First-principles data

the reaction PO* → O* + P* on Al-terminated θ-CuAl2(001) by RPBE//rev-vdW-DF2 (remark: not checked against measurements) → ΔE_rxn (species adsorbed separately) -1.70 eV
MoO2Br2* + SiH3* -> MoO2Br* + SiH3Br* on Si-terminated tetragonal MoSi2 (112) by RPBE//rev-vdW-DF2 (remark: this method puts whole depositions too far uphill; the surface itself rearranges) → ΔE_rxn (species adsorbed separately) -0.10 eV
reaction Ti(CH3CH(CH3)O)2* → Ti(CH3CH(CH3)O)(CH3C(CH3)O)* + H* on Al-terminated γ-TiAl(110) by RPBE//rev-vdW-DF2 (remark: this method puts whole depositions too far uphill; may include the slab's own magnetism) → ΔE_rxn (species adsorbed separately) 0.56 eV
CHNH(a) → HCN(a) + H(a) on CoAl(110)-Al/Co by optB88-vdW//rev-vdW-DF2 (remark: not checked against measurements) → ΔE_rxn (species adsorbed separately) -0.40 eV
(101)-oriented α-cristobalite SiO2 with 4.9 single surface silanol groups per square nanometer, etch step (*O)2HfF2 + H2O(g) → (*O)HfF2(OH) + *OH (H2O breaking the Hf-O back bond; once the site has reacted with 1 HF; Hf in place of the reacting Si atom; the site also has a dative bond to *OH), 1.63 nm² surface cell by HSE06-D3(BJ)//r2SCAN+rVV10 (remark: not checked against measurements; other bonds change too) → ΔE_rxn (separated reactants → product, best site found) -0.16 eV
reaction AlH(Cp)* → AlH* + (Cp)* on Al/Ir-terminated IrAl(110) by r2SCAN+rVV10//rev-vdW-DF2 (remark: this method puts whole depositions too far uphill) → ΔE_rxn (species adsorbed separately) 0.32 eV
elementary step *MoO(N(CH3)2) → *MoO + *N(CH3)2 on the (321) surface of molybdenum by optB88-vdW//rev-vdW-DF2 (remark: this method puts whole depositions too far uphill) → ΔE_rxn (species adsorbed separately) -0.50 eV
β-Si3N4(0001) with 6.0 Si-H and 6.0 NH per nm², reaction N-H* + HfCl4 → N-HfCl3* + HCl, 1.50 nm² cell by rev-vdW-DF2//r2SCAN+rVV10 (remark: not checked against measurements; the gaseous product is hardly bound there) → E(adsorbed products) − E(separated reactants) 0.86 eV